Simulation summary

crystal; symmetry; system; method; remark; DOS within ~0.2 eV of EF [states/eV per atom]
LiCo2SbSe4; I-42m; -; r²SCAN; -; 0.824
TaSiGe; P3112; -1.6% uniaxial strain along [0001]; MS-PBEl; -; 0.333
Pd3Sn4; R-3m; -; r²SCAN; -; 0.338
MoRuCo; P63/mmc; on the lattice of TaRuCo; LDA; doubtful: the average over energy may be far from the value at the Fermi level itself, and can even change the other way; 0.696